Task: estimate the HISS+SOC result for the (1 1 0) surface of MgY2Au (P4/mmm, No. 123) (12.9-Å-thick slab).
Answer: calculated band gap 0.00 eV

Task: estimate the HLE17 result for the (1 0 0) surface of Cs3H2F (I4/mmm, No. 139) (4.3-Å-thick slab).
Answer: electron affinity 0.86 eV

Q: What does r²SCAN give for LuScGe2 (Pm, No. 6)?
A: The calculated band gap is 0.00 eV.

Q: What does HSE06 give for a Cu-on-Pd substitution (site 3 of 5) in MnPd14Au (P4/mmm, No. 123) (sublattice concentration 1/28) (remark: doubtful)?
A: The net spin moment of the cell is 18.29 μB.